DFT results

When MgZrS2 (P63/mmc) is calculated with r2SCAN, the Debye characteristic temperature from elastic data is 518.2 K.
When Cu2MgSiSSe3 (Cm) is calculated with LC-ωPBE, the calculated band-gap energy is 6.97 eV.
When RuInS4 (P21/c) is calculated with LDA, the density of states N(E) averaged over approximately E_F ± 0.4 eV is 0.477 states/eV per atom.
When BeCu2SnSe4 (Ama2) is calculated with HSE06, the calculated band-gap energy is 0.00 eV.
We ran PBEsol on LaCoSn6 (P4/mmm) (at 1 GPa) and found that its density of states N(E) averaged over approximately E_F ± 0.2 eV is 0.801 states/eV per atom.
When Ti3MoIr4 (R-3m) is calculated with PBEsol, the calculated band-gap energy is 0.00 eV.
We ran evGW0@r2SCAN on Ba4N2HCl (R-3m) and found that its calculated smallest direct gap is 1.974 eV.
When FePbTeO6 (P-31c) is calculated with HSE06, the calculated band-gap energy is 2.03 eV.